{"compound": "tetragonal PbTiO3", "space_group": "P4mm", "system": "Re on Pb's site", "method": "r²SCAN", "remark": "this charge state isn't settled", "closest rhenium–oxygen distance, charge state -1 [Å]": 2.03, "off-center displacement of Re (charge state -1) [Å]": 1.43, "closest rhenium–oxygen distance, charge state -3 [Å]": 2.06, "off-center displacement of Re (charge state -3) [Å]": 1.51}
{"compound": "ZrSiO4", "space_group": "I41/amd", "system": "Re on Zr's site", "method": "r²SCAN", "closest rhenium–oxygen distance, charge state -1 [Å]": 2.09, "off-center displacement of Re (charge state -1) [Å]": 0.38, "closest rhenium–oxygen distance, charge state -2 [Å]": 2.11, "off-center displacement of Re (charge state -2) [Å]": 0.62, "closest rhenium–oxygen distance, charge state -3 [Å]": 2.10, "off-center displacement of Re (charge state -3) [Å]": 0.77}
{"compound": "polar orthorhombic ZrO₂", "system": "substitutional rhenium impurity at the zirconium site", "method": "DD-RSH-CAM", "closest rhenium–oxygen distance, charge state -4 [Å]": 2.00, "off-center displacement of Re (charge state -4) [Å]": 1.00, "closest rhenium–oxygen distance, charge state -5 [Å]": 2.02, "off-center displacement of Re (charge state -5) [Å]": 1.02}
{"compound": "ferroelectric LiTaO₃", "system": "substitutional rhenium impurity at the tantalum site", "method": "r²SCAN", "closest rhenium–oxygen distance, charge state -2 [Å]": 2.01, "off-center displacement of Re (charge state -2) [Å]": 0.10, "closest rhenium–oxygen distance, charge state -4 [Å]": 2.00, "off-center displacement of Re (charge state -4) [Å]": 0.12}